At the MACE-MPA-0 (machine-learned potential) level, cubic Ga1 Hf1 Li1 Pt1 [F4̄3m, no. 216] shows a longitudinal speed of sound in a polycrystal of 4.543 km/s, a transverse speed of sound in a polycrystal of 2.269 km/s and an elastic Debye temperature of 304.2 K.
At the PBEsol level, hexagonal La3 Ni1 Ru2 Sn3 [P6̄2m, no. 189] shows a density of states within about 0.2 eV of the Fermi level of 0.638 states/eV per atom.
At the LDA level, tetragonal Cr1 Ir6 Sc1 [P4/mmm, no. 123] (remark: without LO-TO splitting) shows a highest zone-center phonon of 296 cm-1.
According to PBEsol+U, trigonal Cr1 F6 Ga1 [P3, no. 143] has a largest spin moment on one atom of 2.944 μB.